First-principles data

Crystal  Space group  Case  Theory  Remark  Substitutional energy [eV]
PdSe2  Pa-3  palladium-site lead, substitution level 1/8  PBEsol+SOC  doubtful  1.15
Sr2AlNbO6  Fm-3m  aluminum-site lead, substitution level 1/4  r²SCAN  -  9.11
rock-salt GaN  Fm-3m  Ca substituting for Ga, 1 in 16  HSE06  doubtful: it includes the strain energy of another functional's geometry  0.47
Ba2Ag3Al4Sn  C222  aluminum-site germanium (site 3 of 3), substitution level 1/12  r²SCAN  doubtful  -0.28
Sr7Ag3  P63mc  In substituting for Ag, 1 in 12  r²SCAN  -  -0.43
Zr2GaN  P63/mmc  zirconium-site lead, substitution level 1/16  HSE06  -  4.02
AgAlSTe  I212121  tellurium-site iodine, substitution level 1/8  r²SCAN  -  1.26
Y2Pd4InGe3  C222  yttrium-site lanthanum, substitution level 1/6  PBEsol  -  -0.14
RuTlOCl4  -  chlorine-site tellurium in a sheet, substitution level 1/16  optPBE-vdW  doubtful: it includes the strain energy of another functional's geometry  1.41
Ir4Si5  P21/m  iridium-site antimony (next to 3 Ir and 7 Si), substitution level 1/16  PET-OMAD-S (machine-learned potential)  -  3.94
Y2RhPd  P4/mmm  palladium-site platinum, substitution level 1/8  PBEsol  -  -0.64
B2 VRu  Pm-3m  Fe substituting for V, 1 in 16  r²SCAN  doubtful: the cells may be in different spin or electronic states, so their differences needn't come from the stated change  -0.63
Ir3ZnGa2  P4/mmm  Cd substituting for Zn, 1 in 4  HSE06  -  1.26
NbGaF6  P312  niobium-site tungsten, substitution level 1/6  r²SCAN  doubtful: it includes the strain energy of another functional's geometry  4.13
TiPdSi  Pnma  titanium-site zirconium, substitution level 1/8  AM05  doubtful: it includes the strain energy of another functional's geometry  -0.34
Hf2ZrTiSe8  P1  selenium-site chlorine (site 4 of 8), substitution level 1/16  r²SCAN  doubtful: it includes the strain energy of another functional's geometry  -0.47
ZrTa3Ir4Si4  Pm  tantalum-site manganese (next to 6 Ir, 5 Si and 4 Ta), substitution level 1/6  HSE06  doubtful: it includes the strain energy of another functional's geometry  1.40
1T-TiS2  P-3m1  Cd substituting for Ti, 1 in 9  r²SCAN+SOC  doubtful: it includes the strain energy of another functional's geometry  5.33
Pd4In3Al  P4/mmm  indium-site cadmium (next to 1 Al, 5 In and 8 Pd), substitution level 1/12  MS-B86bl  doubtful: it includes the strain energy of another functional's geometry  0.11
TaNb2CN2  P-6m2  nitrogen-site oxygen (next to 3 Nb and 3 Ta), substitution level 1/16  HSE06  -  -0.86
KAgCO3  Ibca  carbon-site gallium, substitution level 1/4  PBEsol  -  2.54
Ca2SnO4  Imma  tin-site lead, substitution level 1/4  PBEsol  -  2.44
Sn4SeTe3  P2/c  selenium-site antimony, substitution level 1/4  TM  doubtful: it includes the strain energy of another functional's geometry  0.89
Cd2ZnTe3  Cc  tellurium-site iodine (site 2 of 3), substitution level 1/18  BLYP  doubtful: it includes the strain energy of another functional's geometry  0.57